With the Wannier-Mott model (on r²SCAN's masses and permittivity), we obtain for Dion–Jacobson layered perovskite CsBa₂Nb₃O₁₀ a Wannier-Mott exciton radius of 5.9 Å and an exciton binding energy in the hydrogenic Wannier model of 0.278 eV.
Calculations on tetragonal TlCl (space group #141) with the Wannier-Mott model (on r²SCAN's masses and permittivity) yield a Wannier-Mott exciton radius of 10.3 Å and an exciton binding energy in the hydrogenic Wannier model of 0.148 eV.
Calculations on Tl4HSCl3 (space group R3m) with the Wannier-Mott model (on r²SCAN's masses and permittivity) yield a Wannier-Mott exciton radius of 7.8 Å and an exciton binding energy in the hydrogenic Wannier model of 0.172 eV.
With the Wannier-Mott model (on r²SCAN's masses and permittivity), we obtain for orthorhombic InSnTeI (space group #31) a Wannier-Mott exciton radius of 50.7 Å and an exciton binding energy in the hydrogenic Wannier model of 0.010 eV.
Calculations on orthorhombic LiInS₂ (space group #26) with the Wannier-Mott model (on r²SCAN's masses and permittivity) yield a Wannier-Mott exciton radius of 13.1 Å and an exciton binding energy in the hydrogenic Wannier model of 0.118 eV.
With the Wannier-Mott model (on r²SCAN's masses and permittivity), we obtain for tetragonal NaCuTe (space group #129) a Wannier-Mott exciton radius of 39.3 Å and an exciton binding energy in the hydrogenic Wannier model of 0.025 eV.
With the Wannier-Mott model (on r²SCAN's masses and permittivity), we obtain for monoclinic LiSbS₂ (space group #15) a Wannier-Mott exciton radius of 35.8 Å and an exciton binding energy in the hydrogenic Wannier model of 0.022 eV.
With the Wannier-Mott model (on r²SCAN's masses and permittivity), we obtain for Dion–Jacobson phase CsSr₂Nb₃O₁₀ a Wannier-Mott exciton radius of 6.3 Å and an exciton binding energy in the hydrogenic Wannier model of 0.266 eV.
Calculations on Zn2GaTe3I (space group Cm) with the Wannier-Mott model (on r²SCAN's masses and permittivity) yield a Wannier-Mott exciton radius of 36.1 Å and an exciton binding energy in the hydrogenic Wannier model of 0.028 eV.
Calculations on Cu2BeSnS4 (space group I-42m) with the Wannier-Mott model (on r²SCAN's masses and permittivity) yield a Wannier-Mott exciton radius of 45.6 Å and an exciton binding energy in the hydrogenic Wannier model of 0.018 eV.
Calculations on RbInO2 (space group R-3m) with the Wannier-Mott model (on r²SCAN's masses and permittivity) yield a Wannier-Mott exciton radius of 7.3 Å and an exciton binding energy in the hydrogenic Wannier model of 0.264 eV.
With the Wannier-Mott model (on r²SCAN's masses and permittivity), we obtain for rhombohedral K₄ZnAs₂ (space group #166) a Wannier-Mott exciton radius of 9.8 Å and an exciton binding energy in the hydrogenic Wannier model of 0.165 eV.